Calculated properties

Re adatom on a free-standing 1H-MoS2 monolayer with two neighbouring V_S2 column vacancies, top and bottom S missing in each, where it lands, in a periodic sheet of 77 atoms by HSE06+rVV10 on r2SCAN+rVV10 geometries => energy of the highest occupied state referenced to the atom-side vacuum level -5.81 eV, LUMO level, with the atom-side vacuum level as zero -4.98 eV
single In atom on suspended single-layer 1T-HfSe2 with one V_Se in the top face, where it lands from above, in a periodic sheet of 47 atoms by HSE06+rVV10 on r2SCAN+rVV10 geometries (remark: the spin state depends on the k-mesh) => energy of the highest occupied state referenced to the atom-side vacuum level -4.89 eV, LUMO level, with the atom-side vacuum level as zero -4.64 eV